DFT results

transition-state theory on HSE06-D3(BJ)//r2SCAN+rVV10 predicts that dimethylbis(methylcyclopentadienyl)hafnium adsorbed on a full inhibitor layer of bis(dimethylamino)dimethylsilane (bound by SiMe2(NMe2)2 + H* → SiC4H12N* + C2H7N; 1.7 per nm²), less one molecule per cell, on amorphous HfO2 with 6.7 OH per nm² (1.19 nm² cell) (remark: not checked against measurements; one patch of a glass that a learned potential made; with estimated vibrations) has an Arrhenius activation energy of molecular desorption at 250 °C of 1.50 eV, a decadic logarithm of the molecular desorption rate constant in s⁻¹ at 150 °C of 0.5, a decadic logarithm of the molecular desorption rate constant in s⁻¹ at 250 °C of 3.9 and a decadic logarithm of the molecular desorption rate constant in s⁻¹ at 350 °C of 6.2. transition-state theory on rev-vdW-DF2//r2SCAN+rVV10 predicts that Si2Cl6 adsorbed on bare (110) face of tungsten (1.13 nm² cell) (remark: this method missed its lab check on desorption; a lower, reacted state exists) has an Arrhenius activation energy of molecular desorption at 250 °C of 0.56 eV, a decadic logarithm of the molecular desorption rate constant in s⁻¹ at 150 °C of 10.4, a decadic logarithm of the molecular desorption rate constant in s⁻¹ at 250 °C of 11.7, a decadic logarithm of the molecular desorption rate constant in s⁻¹ at 350 °C of 12.5 and a decadic logarithm of the molecular desorption rate constant in s⁻¹ at 450 °C of 13.1. transition-state theory on optB88-vdW//r2SCAN+rVV10 predicts that (benzene)(1,3-cyclohexadiene)ruthenium adsorbed on methylated amorphous SiO2 (a model of SiOCH), with 2.8 Si-CH3 and 1.4 OH per nm² (1.45 nm² cell) (remark: not checked against measurements; one patch of a glass that a learned potential made; the slab may have a lower form) has an Arrhenius activation energy of molecular desorption at 250 °C of 0.84 eV, a decadic logarithm of the molecular desorption rate constant in s⁻¹ at 150 °C of 8.0, a decadic logarithm of the molecular desorption rate constant in s⁻¹ at 250 °C of 10.0, a decadic logarithm of the molecular desorption rate constant in s⁻¹ at 350 °C of 11.2 and a decadic logarithm of the molecular desorption rate constant in s⁻¹ at 450 °C of 12.2. transition-state theory on rev-vdW-DF2//r2SCAN+rVV10 predicts that butanethiol adsorbed on (0001) surface of β-Si3N4 bearing 6.0 Si-H bonds and 6.0 NH groups per square nanometer (1.50 nm² cell) (remark: not checked against measurements) has an Arrhenius activation energy of molecular desorption at 250 °C of 0.42 eV, a decadic logarithm of the molecular desorption rate constant in s⁻¹ at 150 °C of 11.7 and a decadic logarithm of the molecular desorption rate constant in s⁻¹ at 250 °C of 12.6. transition-state theory on rev-vdW-DF2//r2SCAN+rVV10 gives dichlorobis(cyclopentadienyl)hafnium adsorbed on a full inhibitor layer of (dimethylamino)trimethylsilane (bound by SiMe3(NMe2) → SiC5H14N* + ½ H2; 1.9 per nm²), less one molecule per cell, on bare (0001) face of ruthenium (1.57 nm² cell) (remark: not checked against measurements; with estimated vibrations) an Arrhenius activation energy of molecular desorption at 250 °C of 1.50 eV, a decadic logarithm of the molecular desorption rate constant in s⁻¹ at 150 °C of 1.3, a decadic logarithm of the molecular desorption rate constant in s⁻¹ at 250 °C of 4.7 and a decadic logarithm of the molecular desorption rate constant in s⁻¹ at 350 °C of 7.0. transition-state theory on optB88-vdW//r2SCAN+rVV10 gives bis(ethylbenzene)molybdenum adsorbed on a full inhibitor layer of acetylacetone (enol) (bound by Hacac → C5H7O2* + ½ H2; 3.4 per nm²) on bare TiN(100) (1.78 nm² cell) (remark: not checked against measurements; with estimated vibrations) an Arrhenius activation energy of molecular desorption at 250 °C of 0.77 eV, a decadic logarithm of the molecular desorption rate constant in s⁻¹ at 150 °C of 9.2, a decadic logarithm of the molecular desorption rate constant in s⁻¹ at 250 °C of 11.0 and a decadic logarithm of the molecular desorption rate constant in s⁻¹ at 350 °C of 12.2. transition-state theory on optB88-vdW//r2SCAN+rVV10 predicts that tricarbonyl(trimethylenemethane)ruthenium adsorbed on a full inhibitor layer of (dimethylamino)trimethylsilane (bound by SiMe3(NMe2) + H* → SiC3H9* + C2H7N; 2.7 per nm²), less one molecule per cell, on amorphous Al2O3 surface bearing 7.2 OH groups per nm² (1.11 nm² cell) (remark: not checked against measurements; one patch of a glass that a learned potential made; the slab has a lower form; with estimated vibrations) has an Arrhenius activation energy of molecular desorption at 250 °C of 0.84 eV, a decadic logarithm of the molecular desorption rate constant in s⁻¹ at 150 °C of 7.5, a decadic logarithm of the molecular desorption rate constant in s⁻¹ at 250 °C of 9.5 and a decadic logarithm of the molecular desorption rate constant in s⁻¹ at 350 °C of 10.7. transition-state theory on r2SCAN+rVV10 gives pentakis(dimethylamido)tantalum adsorbed on Cu2O(100) with 5.6 bridging OH per nm² (a model of copper's native oxide) (1.43 nm² cell) (remark: not checked against measurements) an Arrhenius activation energy of molecular desorption at 250 °C of 1.15 eV, a log10 of the desorption prefactor of the molecularly adsorbed species in s⁻¹ at 250 °C of 18.8, a decadic logarithm of the molecular desorption rate constant in s⁻¹ at 150 °C of 5.1, a decadic logarithm of the molecular desorption rate constant in s⁻¹ at 250 °C of 7.8, a decadic logarithm of the molecular desorption rate constant in s⁻¹ at 350 °C of 9.5 and a decadic logarithm of the molecular desorption rate constant in s⁻¹ at 450 °C of 10.8. transition-state theory on HSE06-D3(BJ)//r2SCAN+rVV10 gives tricarbonyl(trimethylenemethane)ruthenium adsorbed on a full inhibitor layer of pyridine (bound by pyridine + H* → C5H6N*; 1.4 per nm²), less one molecule per cell, on amorphous TiO2 surface bearing 4.1 OH groups per nm² (1.46 nm² cell) (remark: not checked against measurements; one patch of a glass that a learned potential made; with estimated vibrations) an Arrhenius activation energy of molecular desorption at 250 °C of 0.67 eV, a decadic logarithm of the molecular desorption rate constant in s⁻¹ at 150 °C of 9.6, a decadic logarithm of the molecular desorption rate constant in s⁻¹ at 250 °C of 11.1 and a decadic logarithm of the molecular desorption rate constant in s⁻¹ at 350 °C of 12.1. transition-state theory on optB88-vdW//r2SCAN+rVV10 gives methoxo(methyl)bis(methylcyclopentadienyl)hafnium adsorbed on a full inhibitor layer of pyridine (bound by pyridine → C5H4N* + ½ H2; 4.7 per nm²), less one molecule per cell, on bare (111) face of copper (1.48 nm² cell) (remark: not checked against measurements; with estimated vibrations) an Arrhenius activation energy of molecular desorption at 250 °C of 1.11 eV, a decadic logarithm of the molecular desorption rate constant in s⁻¹ at 150 °C of 5.5, a decadic logarithm of the molecular desorption rate constant in s⁻¹ at 250 °C of 8.1 and a decadic logarithm of the molecular desorption rate constant in s⁻¹ at 350 °C of 9.8. transition-state theory on optB88-vdW//r2SCAN+rVV10 predicts that HfCl4 adsorbed on a full inhibitor layer of butanal (bound by butanal → C4H7O* + ½ H2; 5.9 per nm²) on bare (110) face of molybdenum (1.54 nm² cell) (remark: not checked against measurements; with estimated vibrations) has an Arrhenius activation energy of molecular desorption at 250 °C of 0.49 eV, a decadic logarithm of the molecular desorption rate constant in s⁻¹ at 150 °C of 10.6, a decadic logarithm of the molecular desorption rate constant in s⁻¹ at 250 °C of 11.7 and a decadic logarithm of the molecular desorption rate constant in s⁻¹ at 350 °C of 12.5.